PBE gives AgAl [Pmmn, orthorhombic] a lowest optical phonon at the zone centre (negative if imaginary) of 91.18 cm⁻¹.